First-principles data

Th₄Bi₃ (I4̄3d); r2SCAN+rVV10; net magnetization 0.00 μB per atom
K₆CdTe₄ (P6₃mc); r2SCAN+rVV10; rigidity modulus 7 GPa; modulus of elasticity in tension 18 GPa